AMSET without the carriers' screening of phonons (r2SCAN's bands fitted to HSE06's, with spin-orbit coupling) run on Th3P4-type Th₃As₄, temperature: 600, bands: hse06, carriers: electrons, doping: 19 finished: AMSET electron mobility along the second-best axis at 600 K = 106 cm² V⁻¹ s⁻¹, relative contribution of polar optical phonons to electron scattering in the pure crystal at 600 K = 97 %, polar optical phonon scattering rate of electrons in the pure crystal at 600 K = 47.7 per ps, AMSET n-type conductivity at 600 K for n = 10¹⁹ cm⁻³ = 156 S/cm, AMSET thermopower at n = 10¹⁹ cm⁻³ and T = 600 K = -287 μV K⁻¹